Calculated properties

crystal	symmetry	case	method	calculated max. energy gap near EF [eV]	calculated energy separation between the highest filled and lowest empty states [eV]
P₂Se	#11	-	BEEF-vdW	0.305	0.305
CsF₇Sc₂	#65	-	DSH	11.72	11.72
ordered In₀.₈Al₀.₂P₀.₂As₀.₈	#8	neutral antisite aluminum on the indium sublattice (site 4 of 4), supercell of 30 atoms	HSE06@PBE	1.010	1.010
RbLiZnO2	C2/m	-	DFT (LDA)	2.154	2.154